DFT results

According to r2SCAN+rVV10, C4H12N14O2 (space group P2_1/c, monoclinic) has a mean Bader effective charge Q_B of C of 1.44 e, a mean Bader effective charge Q_B of H of 0.49 e, a mean Bader effective charge Q_B of O of -0.65 e and a mean Bader effective charge Q_B of N of -0.74 e.

According to DFT (r2SCAN), Ba2AgIn4Al3 (space group P-4m2, tetragonal) has a mean atomic volume of 26.7 Å³ per atom.

At the r2SCAN+rVV10 level, Li2Tl2PuSe4 (space group C2/m, monoclinic) shows an absolute value of the spin moment μ_S at the Pu site (SOC included) of 3.99 μB.

According to DFT (r2SCAN), Ba4Lu6O13 (space group Iba2, orthorhombic) has an energy above hull (E_hull) of 64 meV/atom, an energy of cohesion of 6.54 eV/atom and a theoretical density of 7.88 g/cc.